We ran N12 on the (100) surface of Hf6MoAl (I4/mmm) (11.3 Å film) (remark: doubtful: it includes the strain energy of another functional's geometry) and found that its surface energy per unit area is 2.0 J/m^2.

We ran GGA-PBEsol on Na3VBr6(100) (C2) (6.7 Å thick) (remark: doubtful: the cells may differ in a second way, such as a distortion that only some of them made, so their differences needn't come from the stated change) and found that its surface energy per unit area is 0.1 J/m^2.

We ran EAM (force field) on Ti3Fe2Pd(110) (P4/mmm) (8.1 Å thick) and found that its surface energy per unit area is 1.7 J/m^2.

When GaAl4P2As3(100) (Imm2) (7.9 Å thick) is calculated with GGA-PBEsol, the surface energy per unit area is 0.8 J/m^2.

When Al5PAsSb3(100) (Imm2) (8.4 Å thick) is calculated with r2SCAN meta-GGA, the surface energy per unit area is 0.7 J/m^2.

When ScFeAl2(110) (P4/mmm) (8.3 Å thick) is calculated with r2SCAN meta-GGA, the surface energy per unit area is 1.5 J/m^2.

When Cu2SnS3(110) (Cmc21) (11.4 Å thick) is calculated with MS1 (remark: doubtful: it includes the strain energy of another functional's geometry), the surface energy per unit area is 0.4 J/m^2.

We ran DFT-LDA on HfCu2(110) (I4/mmm) (11.5 Å thick) (remark: doubtful: it includes the strain energy of another functional's geometry) and found that its surface energy per unit area is 1.9 J/m^2.

When TiTaAl(10-10) (P63/mmc) (7.9 Å thick) is calculated with DFT-LDA (remark: doubtful: it includes the strain energy of another functional's geometry), the surface energy per unit area is 2.8 J/m^2.

When Rb2LiVS4(010) (Fddd) (6.5 Å thick) is calculated with HSE06 hybrid DFT, the surface energy per unit area is 0.2 J/m^2.

When the (110) surface of BeCdSe2 (I-42d) (4.0 Å film) is calculated with HSE06 hybrid DFT, the surface energy per unit area is 0.3 J/m^2.

We ran r2SCAN meta-GGA on Ta8Pt(001) (Fmmm) (6.8 Å thick) and found that its surface energy per unit area is 3.0 J/m^2.

We ran r2SCAN meta-GGA on Ba2CuZn(11-20) (R3m) (8.9 Å thick) and found that its surface energy per unit area is 0.5 J/m^2.

When Nb5Cr4Fe(110) (P4/mmm) (6.5 Å thick) is calculated with HSE03 (remark: doubtful: it includes the strain energy of another functional's geometry), the surface energy per unit area is 1.9 J/m^2.

When Ag3Te2(101) (P-421m) (8.3 Å thick) is calculated with PET-OMAD-S (machine-learned potential) (remark: doubtful), the surface energy per unit area is 0.2 J/m^2.

When Ta4Pt5Zn(101) (P4/mmm) (11.1 Å thick) is calculated with r2SCAN meta-GGA, the surface energy per unit area is 2.6 J/m^2.

We ran GGA-PBEsol on the (10-10) surface of Ba2PrSbO6 (R-3) (3.5 Å film) and found that its surface energy per unit area is 0.9 J/m^2.

When Pt2NiAgAl6(11-20) (P3m1) (8.4 Å thick) is calculated with SOGGA (remark: doubtful: it includes the strain energy of another functional's geometry), the surface energy per unit area is 1.6 J/m^2.

When the (010) surface of CoCu5Al4 (C2/m) (7.9 Å film) is calculated with EAM (force field), the surface energy per unit area is 1.2 J/m^2.

We ran r2SCAN meta-GGA on the (11-20) surface of CoRhF6 (R-3) (9.9 Å film) (remark: doubtful: the reference from which the result counts may be unsound) and found that its surface energy per unit area is 0.8 J/m^2.

We ran r2SCAN+rVV10 on CaNi2P4(100) (Fddd) (6.4 Å thick) (remark: doubtful: it includes the strain energy of another functional's geometry) and found that its surface energy per unit area is 1.1 J/m^2.

We ran GGA-PBEsol on the (11-20) surface of MgY2S3 (P-3m1) (7.6 Å film) and found that its surface energy per unit area is 1.1 J/m^2.

When the (100) surface of BaSrRhO3 (C2/m) (13.0 Å film) is calculated with MACE-MPA-0 (machine-learned potential), the surface energy per unit area is 0.5 J/m^2.

We ran MACE-MPA-0 (machine-learned potential) on the (010) surface of Ca3Ga2Ge2 (Immm) (4.4 Å film) and found that its surface energy per unit area is 0.7 J/m^2.

When Ta5Mn4Fe(101) (P4/mmm) (8.9 Å thick) is calculated with HISS (remark: doubtful: it includes the strain energy of another functional's geometry), the surface energy per unit area is 2.0 J/m^2.

We ran GAM on CsTl4I5(010) (Immm) (10.6 Å thick) (remark: doubtful: it includes the strain energy of another functional's geometry) and found that its surface energy per unit area is 0.1 J/m^2.

When the (010) surface of Pb3SSe2 (P21/m) (6.4 Å film) is calculated with r2SCAN meta-GGA, the surface energy per unit area is 0.5 J/m^2.

We ran PBEsol+SOC on CeTeCl(001) (P4/nmm) (8.1 Å thick) and found that its surface energy per unit area is 0.4 J/m^2.

When the (010) surface of VHf2NbC4 (C2/m) (7.9 Å film) is calculated with HSEsol (remark: doubtful: it includes the strain energy of another functional's geometry), the surface energy per unit area is 3.5 J/m^2.

When Sc3Pt2Al(100) (Immm) (3.5 Å thick) is calculated with HISS+SOC (remark: doubtful: it includes the strain energy of another functional's geometry), the surface energy per unit area is 1.4 J/m^2.

We ran MACE-MPA-0 (machine-learned potential) on the (101) surface of V5MoMn4 (P4/mmm) (5.6 Å film) and found that its surface energy per unit area is 3.0 J/m^2.

When the (101) surface of Zr4AuGa (P4/mcc) (4.2 Å film) is calculated with PET-OMat-S (machine-learned potential), the surface energy per unit area is 1.5 J/m^2.